When the nitrogen vacancy in sinoite (disilicon dinitride oxide) (charge -2, spin 1/2, about C1 symmetry, nucleus: Si with 1 O at 1.72 Å, 2 N at 1.88 to 1.98 Å and 2 Si at 2.36 to 2.37 Å, with the most spin) is calculated with r²SCAN on HSE06 geometries (remark: the isotropic part lacks core polarization), the isotropic ²⁹Si hyperfine coupling a is -416 MHz and the axial ²⁹Si hyperfine coupling b (A∥ = a + 2b) is -24.5 MHz.
We ran PBEsol on HSE06 geometries on an oxygen interstitial defect neighboring a substitutional platinum atom in diamond cubic silicon (#227) (charge +1, spin 1/2, about Cs symmetry, nucleus: Si with 1 Pt at 2.33 Å and 3 Si at 2.35 to 2.37 Å, 2.33 Å from the atom with the most spin) (remark: probably depends on the cell's size; the isotropic part lacks core polarization) and found that its isotropic ²⁹Si hyperfine coupling a is -14.3 MHz and its axial ²⁹Si hyperfine coupling b (A∥ = a + 2b) is -10.5 MHz.
We ran PBEsol on HSE06 geometries on a gold interstitial defect in alpha-quartz silica (#154) (charge 0, spin 1/2, about C1 symmetry, nucleus: Si with 4 O at 1.62 to 1.71 Å and 1 Au at 2.42 Å, 2.42 Å from the atom with the most spin) (remark: this charge is never the stable one; the isotropic part lacks core polarization) and found that its isotropic ²⁹Si hyperfine coupling a is -42.6 MHz and its axial ²⁹Si hyperfine coupling b (A∥ = a + 2b) is -5.51 MHz.
When the silicon vacancy neighboring oxygen at the carbon position in 4H-silicon carbide (#186) (4H polytype, charge 0, spin 1, on the hexagonal site of C and the quasi-cubic site of Si, about Cs symmetry, nucleus: Si with 4 C at 1.82 to 1.92 Å, 3.67 Å from the atom with the most spin) is calculated with DD-PBE0 on HSE06 geometries (remark: the isotropic part lacks core polarization), the isotropic ²⁹Si hyperfine coupling a is 9.78 MHz and the axial ²⁹Si hyperfine coupling b (A∥ = a + 2b) is 0.05 MHz.
We ran DD-PBE0 on HSE06 geometries on the silicon vacancy in zinc-blende Si0.5Ge0.5 (#216) (an ordered alloy, charge +1, spin 1/2, about C3v symmetry, nucleus: Si with 4 Ge at 2.40 to 2.41 Å, 9.82 Å from the atom with the most spin, mean of 3 alike) (remark: sensitive to the k-mesh; rough, as it's sensitive to the k-mesh; the isotropic part lacks core polarization) and found that its isotropic ²⁹Si hyperfine coupling a is -1.70 MHz and its axial ²⁹Si hyperfine coupling b (A∥ = a + 2b) is -0.94 MHz.
When interstitial Si in β-Si3N4 (P63/m) (charge -3, spin 1/2, about C3h symmetry, nucleus: Si with 4 N at 1.81 to 1.94 Å and 1 Si at 2.34 Å, 2.34 Å from the atom with the most spin, mean of 3 alike) is calculated with DD-PBE0 on HSE06 geometries (remark: the isotropic part lacks core polarization), the isotropic ²⁹Si hyperfine coupling a is 30.9 MHz and the axial ²⁹Si hyperfine coupling b (A∥ = a + 2b) is 1.64 MHz.